Computed values

Ag2CuSn (P21/m), -0.5% uniaxial strain along [001]
functional: PBEsol
atomic volume: 16.8 Å^3/atom

MgHgSe2 (P-4m2, #115)
functional: LDA
bulk modulus: 56 GPa

Ru2Au2CdGe (P-6m2, #187)
functional: PBE
remark: doubtful
N(E) within ~0.2 eV of EF: 0.585 states/eV per atom

TaC (P63/mmc), started as wurtzite
functional: PBE
N(E) within ~0.2 eV of EF: 0.433 states/eV per atom